r2SCAN run on Ti8FeCo2 in C2/m finished: magnetic moment = 0.00 μB/atom
r2SCAN run on Mn2GeS4 in Pnma finished: magnetic moment = 0.00 μB/atom